According to r²SCAN, monoclinic Al5As3PSb (space group Cm) has a hole mass (harmonic mean over directions) of 0.345 m_e, a shear modulus (Hill average) of 43.40 GPa, a Young's modulus (Hill average) of 108.9 GPa, an energy of mixing from Al5As4Sb and Al5P4Sb in the Imm2 structure of 2.212 meV/atom, a Poisson's ratio (Hill average) of 0.254 and a Vickers hardness (empirical estimate) of 6.553 GPa.
According to PET-OMAD-S (machine-learned potential), rhombohedral In5Te2SeS2 (space group R-3m) has a volume of 25 Å³ per atom.
At the HSE level, a (010)-oriented surface of orthorhombic Ti3Ir2NiInAl2 (space group Amm2) (film thickness 6.2 Å) shows a theoretical band gap of 0.0 eV.
According to r2SCAN+rVV10, the (010) surface of W3Mo2 (space group Fmmm) (8.9 Å film) has a work function of 4.9 eV.
According to HSE, a (001) film of CaNiIn2 (about 8 Å thick, with Sn for the outermost In) has a theoretical band gap of 0.0 eV.
According to TASK, a Te-on-Ag substitution in α-AgAlO2 (14.3% Te-doped) has a reflectance at 589 nm of 13.31 %, a refractive index at 589 nm of 2.136, an extinction coefficient at 589 nm of 0.145, a refractive index at 193 nm of 1.290 and an extinction coefficient at 193 nm of 0.960.
At the HSE level, a (001)-oriented surface of monoclinic K2Na2ThO4 (space group C2/m) (film thickness 7.1 Å) shows a mean distance to the nearest neighbour of 2.362 Å, a distance between the film's outermost nuclei of 5.388 Å and a shortest distance between two atoms of 2.208 Å.
At the r²SCAN level, the (11-20) surface of Zr2TaSiC4 (space group P3m1) (5.1 Å film) shows a work function of 3.5 eV.
Experimentally, undoped ZnTa2O6 (Pbcn) has a band gap of 4.36 eV. At the GGA-PBEsol level, a S-on-O substitution (site 1 of 2) in trirutile ZnTa2O6 (4.17% S-doped) shows a theoretical widest gap near the Fermi level of 2.169 eV and a theoretical gap between filled and empty levels of 2.169 eV.
At the r²SCAN level, a Sn-on-Ir substitution in monoclinic Ca2FeIrO6 (space group C2/m) (substitution level 1/4) (remark: not the ground state; doubtful) shows a density of states within about 0.4 eV of the Fermi level of 0.209 states/eV per atom, a spin polarisation near the Fermi level of 83.70 %, a net spin moment of the cell of 13 μB and a largest spin moment on one atom of 3.915 μB.
At the r²SCAN level, a (110)-oriented surface of tetragonal CaZrIr2 (space group P4/mmm) (film thickness 4.5 Å) shows a work function of 3.6 eV.
At the PET-MAD-S 1.6+D3(BJ) (machine-learned potential) level, a two-dimensional (2D) nanosheet of monoclinic HfSSe (space group C2/m) (3L) shows a cleavage energy of 0.4 J/m².
According to vdW-DF-cx, a (110)-oriented surface of orthorhombic HfTiSe4 (space group Imma) (film thickness 12.9 Å) (remark: doubtful: the gap is so narrow that the bands may be crossed or inverted) has a theoretical smallest direct gap of 0.028 eV.
According to HSE, monoclinic Cd3Zn2Te5 (space group Cm) has a shortest distance between two atoms of 2.660 Å.
At the HSE level, a (100)-oriented film of YAuCuSi2 (t ≈ 10 Å, outermost Au atoms replaced with Pd) shows a density of states within about 0.2 eV of the Fermi level of 0.249 states/eV per atom.
According to PET-OMat-S (machine-learned potential), a neutral missing Cl atom in rhombohedral CsSbCl6 (space group R-3) (supercell size: 32 atoms, reference: pure elements) has a formation energy of 1.3 eV.